DFT results

According to r2SCAN meta-GGA, C on Si's site next to a vacancy of O in α-quartz SiO2 [P3221] (in its lowest form at each charge) (remark: the supercell may bias an open shell's anisotropy; depends on the cell's size; not checked against measurements) has a P_min (q = -1, EF at VBM), lowest principal value of the elastic dipole tensor Pij (P > 0 for expansion) of -15.3 eV, an intermediate principal value of the elastic dipole tensor (positive = expansive) for charge state -1, Fermi level at the VBM of -7.4 eV and a highest elastic dipole principal value for the defect with charge -1, Fermi level at the top of the valence band (expansion positive) of 6.1 eV. At the r2SCAN meta-GGA level, interstitial H in amorphous In-Zn oxide (In:Zn = 1:2) (charge -1, with H bonded to Zn at 1.60 Å, In at 2.19 Å, and 2.52 Å from the nearest O) (remark: a learned potential made the glass; this method's wavenumbers just missed their lab check) shows a maximum harmonic vibrational wavenumber of H of 1627 cm⁻¹ and a Bader atomic charge of H of -0.44 e. At the r2SCAN meta-GGA level, He migration by the interstitial mechanism in NiSi [Pnma] (on the way He takes a site of Si and pushes that atom out, at the highest saddle for diffusion along [010], He next to 4 Ni and 3 Si, host Si displaced off the lattice sites) shows a lower He vibrational frequency ħω normal to the jump path in a rigid host lattice of 64 meV and a higher vibrational energy ħω of He perpendicular to the migration path (host atoms fixed) of 86 meV. According to RPBE ΔSCF on r2SCAN+rVV10 geometries, a surface Ti atom (bonded to 5 N, and to O of the adsorbate; level with the adsorbate-free surface's top heavy atom; one of 3 alike) beside reacted MeSO3H (split into CH3O2S (on Ti) and OH (on Ti)) on clean (100) surface of TiN (adsorbed at a surface density of 0.86 × 10¹⁴ per cm²) (remark: its lab check passed, but had no case like this; its calibration, in a metal, may not carry over; other products may be lower) has a Ti 2p3/2 binding energy (referenced to the Fermi level, calibrated to one measured line) of 455.12 eV. At the DFT (PBEsol) level, cubic Si [Fd-3m] (relaxed [111] tensile loading at a fixed hydrostatic pressure of 8 GPa, with the pressurized crystal as the stress and strain reference) shows a true stress in tension at 1% strain of 1.92 GPa, a true stress in tension at 2.5% strain of 4.77 GPa, a true stress in tension at 5% strain of 9.46 GPa, a true stress in tension at 7.5% strain of 13.8 GPa, a true stress in tension at 10% strain of 17.9 GPa and a true stress in tension at 12.5% strain of 21.5 GPa. According to r2SCAN+rVV10, a short-circuited WN(0001)/Ga0.67Sc0.33N(0001)/WN(0001) capacitor with a wurtzite film and N-terminated electrodes (film thickness: 8 cation planes, alloy order: zigzag minority-cation chains, electrodes: NiAs-type WN strained to the film, interfaces: abrupt, single domain) (remark: this method missed its lab check; an electrode reconstructed; includes any change in the interface's bonding) has an n-type SBH difference between polarization states (away from minus toward the electrode) of 0.47 eV, a change in electron Schottky barrier height on polarization reversal, scaled to a thick film (P away from minus toward the electrode) of 0.49 eV and an effective screening length of the electrodes of 0.019 Å. According to RPBE//rev-vdW-DF2, CH3CH2CHCH2 adsorbed on the Ru (10-11) facet (remark: the same calculation in rev-vdW-DF2 missed its lab check) has an Ead (negative = bound) of -0.47 eV and a ΔE_form (ref. CH4(g) and H2(g)) of 3.36 eV. According to r2SCAN meta-GGA, an O atom (bonded to 2 In and 2 Zn; 3.70 Å from the defect) at an O vacancy (charge 0; the missing O was bonded to 1 In, 1 Ga and 1 Zn; nearest metals Ga at 1.6 Å, In at 2.4 Å, Zn at 2.5 Å, Zn at 2.8 Å and In at 3.0 Å) in amorphous InGaZnO4 quenched at 270 K/ps (remark: such values missed their lab check; a learned potential made the glass; it may ionize in a larger cell) has a C_Q (e²qQ/h) of ¹⁷O of 2.49 MHz and an electric field gradient asymmetry parameter of 0.43. According to one-shot HSE06 on r2SCAN+rVV10 orbitals and geometries, a polar o-phase (Pca21) ZrO2 (001) film with 6 layers of metal ions and vacuum on both sides ([001] polar axis, 1×2 in-plane cell, 3 F⁻ per 53 Å² cell added to the positive side, each paired with one F replacing O on the negative side) (remark: this method missed its lab check; the k-mesh can miss a band edge) has an ionization energy from the bulk VBM at the positive polar surface of 8.27 eV and a bulk-referenced IP on the negative side of the polarization of 8.57 eV. According to r2SCAN meta-GGA, an O vacancy holding two H (charge +1; as H2; the missing O was bonded to 3 Ga; nearest metals Ga at 2.2 Å, Ga at 2.2 Å, Ga at 2.5 Å, In at 3.5 Å and Ga at 3.7 Å) in In-Ga-O in the amorphous phase (In:Ga at. ratio 1:5) (remark: not checked against measurements; a learned potential made the glass; it may ionize in a larger cell; this form is never the stable one in HSE06) has an rms EPR linewidth ΔB_rms (whole pattern, In, Ga and H hyperfine structure) of 64.1 mT, a residual In, Ga and H hyperfine-induced ESR width without the dominant nucleus (SD of the full spectrum about its centre) of 39.1 mT and an unpaired-spin participation ratio relative to the cell size (about 180 atoms) of 0.056. At the rev-vdW-DF2 level, the loss of one H atom from adsorbed AlHCl to the Mo(110) surface, leaving AlCl* and H* (remark: this method puts whole depositions too far uphill) shows a reaction energy with each species adsorbed separately of -0.20 eV. At the HSE06 on r2SCAN geometries level, an O atom (bonded to 1 Ga and 3 Zn; 3.32 Å from the defect) at an O vacancy (charge +2; the missing O was bonded to 2 In and 2 Zn; nearest metals Zn at 1.7 Å, In at 2.6 Å, Ga at 3.0 Å, Zn at 3.1 Å and Zn at 3.2 Å) in a-InGaZnO (In:Ga:Zn = 1:1:2) (remark: such values missed their lab check; a learned potential made the glass; includes a lasting rearrangement of the glass) shows a C_Q (e²qQ/h) of ¹⁷O of 3.26 MHz. At the HSE06-D3(BJ)//r2SCAN+rVV10 level, the etch step (*N)(*O)2Si(NH2) + HF(g) + H2O(g) → (*N)(*O)2SiF + H2O(g) + NH3(g) (HF replacing NH2, with H2O as the proton's relay) on a-Si2N2O with coverages of 1.7 nm⁻² for NH2, 3.4 nm⁻² for OH and 3.4 nm⁻² for NH (reacting Si: initial d(Si-O) = 1.63, 1.64 Å, d(Si-N) = 1.71, 1.72 Å, 1.71 Å bond broken, 1.18 nm² supercell) (remark: its edge-sharing tetrahedra may be unusually reactive; one patch of a glass that a learned potential made; one site of one small amorphous model; the surface is metastable, as it has a lower form) shows a computed thin-slab E_gap incl. surface states after reaction and desorption of any volatile product of 5.27 eV, a highest occupied eigenvalue of the reacted slab, referenced to the vacuum level, with no gas-phase products present of -6.69 eV and an E_LUMO of the reacted slab (E_vac = 0, any gas product removed) of -1.43 eV. At the HISS level, a regular O atom near the interface of amorphous HfO2 on amorphous In2O3 (0.3 Å into the amorphous In2O3 from interface 2, total charge +1, reaction: O-H → H on another O, sought towards the channel's middle) (remark: one path at one site in one model; not checked against measurements) shows an activation barrier in the forward direction of 0.51 eV, a barrier height for the reverse reaction of 0.70 eV and an energy of the final state relative to the initial state of -0.19 eV. According to r2SCAN on HSE06 geometries, a substitutional Al impurity at the Hf site complexed with interstitial H in m-HfO2 (charge -1, spin 1/2, about C1 symmetry, nucleus: Hf with 7 O at 2.05 to 2.36 Å and 1 H at 2.56 Å, with the most spin) (remark: hardly checked against measurements for such a metal; this charge is never the stable one; the orbital term is left out, and may be large; the isotropic part lacks core polarization) has a ¹⁷⁷Hf isotropic hyperfine parameter a_iso of -19.5 MHz and an axial part (A∥ − A_iso)/2 of the ¹⁷⁷Hf hyperfine tensor of 5.00 MHz. At the PW6B95-D3(BJ)//ωB97X-D3(BJ) level, the gas-phase reaction Si(CH3)3(NHSi(CH3)3) + SiH(OSiH3)3 → SiH(CH3)3 + Si(CH3)3(NHSi(OSiH3)3) (second reactant: a molecular model of a hydride; surface modeled: silica) (remark: not checked against measurements) shows a ΔH‡ (298 K, singlet path, vs. separated reactants) of 112.0 kJ/mol.